Simulation summary

Within r2SCANh, Sr$_{8}$GaHf$_{7}$N$_{16}$ (C2/m, no. 12) (NM calculation) is found to have a formation energy of -1.39 eV per atom.

Co$_{9}$Si$_{4}$ (I4/mcm, no. 140) was studied in r²SCAN (remark: the magnetic order is undecided), where its net magnetic moment equals 0.71 μB per atom.

Within r²SCAN, ErLu$_{2}$Fe$_{9}$ (R$\bar{3}$m, no. 166) (remark: 4f levels left out) is found to have a theoretical band gap of 0.00 eV.

A (210)-oriented surface of ordered CdSe$_{0.25}$S$_{0.75}$ (P$\bar{4}$3m, no. 215) was studied in r²SCAN, where its surface energy equals 0.69 J/m².

Within r2SCAN+rVV10, Na2HgSiTe4 (I-42m) is found to have a binding energy of a hydrogen-like donor of 11.1 meV, an orbital radius of a hydrogen-like donor of 35.3 Å and a static permittivity that screens a point charge of 18.3.

Within r2SCAN+rVV10, AlZr$_{3}$N$_{2}$ (P6$_{3}$/mmc, no. 194) is found to have a volume of 14.8 Å³ per atom.

Within r2SCAN+rVV10, a (111)-oriented surface of Ta$_{3}$Al (Pm$\bar{3}$n, no. 223) is found to have a work function of 4.04 eV.

As$_{16}$S$_{17}$ (P2, no. 3) was studied in G0W0 with spin-orbit coupling, where its theoretical band gap equals 2.89 eV.

Ho$_{2}$RuIr$_{3}$ (P6$_{3}$/mmc, no. 194) was studied in r²SCAN, where its adsorption energy of H2O by r2SCAN equals -1.24 eV, its adsorption energy of NH3 by r2SCAN equals -1.28 eV and its adsorption energy of H2O less that of NH3 by r2SCAN equals 0.037 eV.

Pr2Pd3Al5 (Ibam) was studied in r²SCAN, where its shear modulus equals 40 GPa and its Young's modulus equals 107 GPa.

Co in an interstitial position (Co$_{i}$) in MgCd$_{2}$Te$_{3}$ (Cc, no. 9) was studied in the study of a defect (r2SCAN+rVV10, against HSE06's band edges), where its defect's formation energy in mid-gap, under the growth that favours it equals 1.92 eV and its interstitial's formation energy in mid-gap, from its element equals 1.92 eV.

CaAg$_{2}$Te$_{2}$ (Pnma, no. 62) was studied in r2SCAN+rVV10, where its formation energy equals -0.71 eV per atom.

A (10$\bar{2}$)-oriented surface of zabuyelite (Li$_{2}$CO$_{3}$) (C2/c, no. 15) was studied in r2SCAN+rVV10, where its surface energy equals 0.46 J/m².

Within r2SCAN+rVV10, Ca$_{3}$GeN$_{3}$ (R$\bar{3}$, no. 148) is found to have a formation energy of -1.04 eV per atom.

Within r²SCAN, LaPd$_{2}$Zn$_{2}$ (I4/mmm, no. 139) is found to have a bulk modulus of 97 GPa.

Within r²SCAN, a (11$\bar{2}$3)-oriented surface of ordered Hf$_{0.5}$Zr$_{0.5}$ (P$\bar{6}$m2, no. 187) is found to have a surface energy of 2.07 J/m².